Computed values

Compound	Symmetry	Method	Surface formation energy calculated within the random-phase approximation (RPA) [J/m2]
rock-salt SnTe	Fm-3m	RPA on RPBE's orbitals, for r2SCAN+rVV10's lowest face	0.35
cubic HfZr₃CN₃	Pm-3m	RPA on RPBE's orbitals, for r2SCAN's lowest face	1.87
tetragonal ordered ReGa₀.₅Al₀.₅	P4mm	RPA on RPBE's orbitals, for r2SCAN's lowest face	1.88
rhombohedral LuHfN₂	R-3m	RPA on RPBE's orbitals, for r2SCAN's lowest face	1.65
monoclinic ordered CoGe₀.₅Si₀.₅	P2₁	RPA on RPBE's orbitals, for r2SCAN's lowest face	1.73
hexagonal ordered Hf₀.₅Zr₀.₅Ni₃	P6₃/mmc	RPA on RPBE's orbitals, for r2SCAN's lowest face	2.43
trigonal TlZr₂AsSe₂	P-3m1	RPA on RPBE's orbitals, for r2SCAN+rVV10's lowest face	0.38
hexagonal NbP	P6₃/mmc	RPA on RPBE's orbitals, for r2SCAN's lowest face	2.00
rhombohedral LuTa₄Re₃Os₂	R-3m	RPA on RPBE's orbitals, for r2SCAN's lowest face	2.76
rhombohedral LaY₂Pt₉	R-3m	RPA on RPBE's orbitals, for r2SCAN's lowest face	1.93
Cu2NiSi	I-4m2	RPA on RPBE's orbitals, for r2SCAN's lowest face	1.59